Calculated properties

We ran r2SCAN+rVV10 on the band of the Si-O stretch of OH bonded to Si (mixed with the bend of OH bonded to Si; motion of the slab's own bonds; the lower in wavenumber of 2 such; 3 modes per cell) at the reacting site before the step Sn-O-H* + HfCl4 → Sn-O-HfCl3* + HCl (earlier: SnCl4 binds at O-H and loses Cl as HCl, then H2O replaces the grafted group's Cl with OH, releasing HCl (three times)) on α-cristobalite SiO2(101) with 4.9 single silanols per nm² (1.6 nm² cell) (remark: such values missed their lab check in r2SCAN+rVV10) and found that its intensity-weighted mean harmonic frequency is 911 1/cm and its harmonic frequency of the deuterated isotopologue (D replacing H) is 834 1/cm.